Computed values

Task: estimate the r²SCAN+U result for PdCu₃K₄F₁₂ [P4₂/mmc].
Answer: average Bader volume per K atom 18.2 Å3, average Bader volume per Cu atom 8.6 Å3, average Bader volume per Pd atom 13.8 Å3 and average Bader volume per F atom 13.6 Å3

Task: estimate the HSE06+SOC result for mobile electrons in Nb₄Sr₅O₁₅ [P-3c1].
Answer: S (600 K, doping 1e+18 cm⁻³) -736 uV/K, S (600 K, doping 1e+19 cm⁻³) -538 uV/K, S (600 K, doping 1e+20 cm⁻³) -348 uV/K and S (600 K, doping 1e+21 cm⁻³) -182 uV/K

Task: estimate the r²SCAN result for the 193Ir Mössbauer spectrum of CaIrInSn [C2/m].
Answer: ΔE_Q(Ir) -1.14 mm/s, main component V_zz of the EFG tensor at Ir -6.76 ×10²¹ V/m² and asymmetry parameter of the electric field gradient at Ir 0.77

Task: estimate the r²SCAN+SOC result for Ir₂CrTi₃ [P4/mmm].
Answer: local orbital moment on Cr for spin quantisation along the c axis 0.002 μ_B, local orbital moment on Ir for spin quantisation along the c axis 0.004 μ_B, orbital moment μ_L of Cr for spins parallel to the a axis 0.006 μ_B and orbital moment μ_L of Ir for spins parallel to the a axis 0.001 μ_B

Q: What does r²SCAN give for Sr4Ca [C2/m]?
A: The electronic density of states at the Fermi level N(E_F) is 0.41 per eV per atom and the band value of the electronic specific heat coefficient is 4.85 mJ/(mol K²).

Q: What does r²SCAN with HSE06 band edges give for Te on V's site in V2Te2O9 [P21/c] (site 4e at -0.0 0.25 0.04, in the growth that favours it most)?
A: The formation energy for E_F in the middle of the band gap is 0.61 eV.

Task: estimate the HSE06+SOC result for holes in AgBiS₂O₈ [R-3].
Answer: maximum PF/τ at room temperature 19 ×10¹⁰ W/(m K² s), maximum PF/τ at 600 K 24 ×10¹⁰ W/(m K² s) and maximum PF/τ at 900 K 22 ×10¹⁰ W/(m K² s)

Task: estimate the r²SCAN+SOC result for Ru₂CoCaB₂ [Cmmm].
Answer: magnetocrystalline anisotropy constant 0.26 MJ/m³ and magneto-crystalline anisotropy energy E_MCA 0.12 meV per magnetic atom

Q: What does HSE06+SOC give for the GaAs/AlAs₀.₁₂₅P₀.₆₈₇₅Sb₀.₁₈₇₅ heterojunction grown on GaAs(001) (remark: the electron barrier from the first layer into the second and hole barrier from the first layer into the second missed their lab checks)?
A: The E_c(AlAs₀.₁₂₅P₀.₆₈₇₅Sb₀.₁₈₇₅) - E_c(GaAs) is -0.122 eV.

Task: estimate the BEEF-vdW result for B2 zirconium cobalt [Pm-3m].
Answer: magnetic moment per atom 0.5 μB/atom

Task: estimate the r²SCAN result for InPtMg₆ [R-3m].
Answer: main component V_zz of the EFG tensor at Pt 2.37 ×10²¹ V/m² and asymmetry parameter of the electric field gradient at Pt 0.00

Q: What does r²SCAN+rVV10 shifted to the HSE06 gap give for C₁₀H₉BrO₂ [P-1]?
A: The Abbe number V_d is 6.2.

Task: estimate the r²SCAN result for HfSnSi2O7 [C2].
Answer: polaron-renormalized electron effective mass 4.3 m0

Q: What does r²SCAN give for In₂IrRhLa₆ [R-3]?
A: The asymmetry parameter of the electric field gradient at La is 0.59.

Q: What does HSE06 give for v_Ta in Ta₂Cu₃Tl₃S₈ [C2]?
A: The transition level (−/+) above E_v is 0.96 eV and the transition level (−/+) below E_c is 1.66 eV.

Q: What does r²SCAN with HSE06 band edges give for Zr_Ba in TiZrBa₂O₆ [Fm-3m] (remark: further charges may be stable)?
A: The double donor level (+/2+) below E_c is 0.17 eV.

Task: estimate the r²SCAN result for the 193Ir Mössbauer spectrum of LaIrAl [Pbcm].
Answer: ΔE_Q(Ir) 4.33 mm/s, main component V_zz of the EFG tensor at Ir 26.8 ×10²¹ V/m² and asymmetry parameter of the electric field gradient at Ir 0.55

Task: estimate the r²SCAN with HSE06 band edges result for vanadium incorporated on the Mo sublattice in MoRb₂O₂F₄ [Ama2].
Answer: donor level (0/+) above E_v 1.97 eV

Q: What does r²SCAN give for TaCu₃Se₃S [R3m]?
A: The effective mass of the hole polaron is 0.86 m0.

Q: What does r²SCAN give for barium vanadium sulfide [Cc]?
A: The local magnetic moment on V is 0.90 μ_B.

Q: What does G0W0@r²SCAN give for indium vanadate [Cmcm] (geometry optimized with r2SCAN)?
A: The calculated energy band gap is 5.2 eV.

Task: estimate the HSE06+SOC result for LaSiP₃ [P2₁/c].
Answer: electrical conductivity per relaxation time σ/τ of the undoped material in its most conductive direction at 600 K 5.6e-05 ×10¹⁸ per Ω m s, undoped electrical conductivity normalised by relaxation time τ (second principal axis, 600 K) 5.5e-05 ×10¹⁸ per Ω m s and σ/τ (no doping, third principal direction, T = 600 K) 1.7e-05 ×10¹⁸ per Ω m s

Q: What does r²SCAN give for MnFe2Al3 [Pmmm]?
A: The average Bader volume per Mn atom is 15.2 Å3, the average Bader volume per Fe atom is 16.2 Å3 and the average Bader volume per Al atom is 10.4 Å3.

Q: What does HSE06+SOC give for In₂Bi₂Se₅ [P-3m1]?
A: The S_c (undoped, 300 K) is 1 uV/K.